DFT results

cubic rhodium ditelluride (RhTe2) (space group Pa-3), As at the Te position, 1 out of 16; LDA; D(E) averaged from about 0.4 eV below to about 0.4 eV above E_F 0.607 states/eV per atom
HfNi4As2 (space group P42/mnm); LDA; D(E) averaged from about 0.4 eV below to about 0.4 eV above E_F 0.705 states/eV per atom
monoclinic ordered Ge1.5Si1.5N4 (space group C2), neutral Si interstitial, 28-atom supercell; LAK; computed max. energy gap near E_F 2.077 eV; computed highest occupied to lowest unoccupied eigenvalue gap 2.077 eV
In3GaTeSe3 (space group Cm), sheet, 1 layer; SevenNet-0+D3(BJ) (machine-learned potential); cleavage energy 0.28 J/m^2
GaN (space group I-4m2), Ge substituting for N, under -2.4% of biaxial strain in the (001) plane, 1 in 16; PBEsol; lattice parameter a 3.103 angstrom; unit-cell edge length c 4.777 angstrom; average bond length at the dopant site (4 nearest neighbors) 2.251 angstrom; volume change per atom 3.539 %
wurtzite zinc sulfide (11-20) surface, film thickness 7.7 Å; revPBE (remark: doubtful: it includes the strain energy of another functional's geometry); surface formation energy 0.27 J/m^2
In3GaTe2Se2 (space group P3m1); r²SCAN+D3(BJ); lattice parameter a 4.109 angstrom; unit-cell edge length c 17.15 angstrom
triclinic Ca4 Hf1 Te12 Zr3 (space group P-1); HSE06 (remark: doubtful: it includes the strain energy of another functional's geometry); CaHfTe3–CaZrTe3 mixing energy (Pnma endmembers as reference) -0.125 meV per atom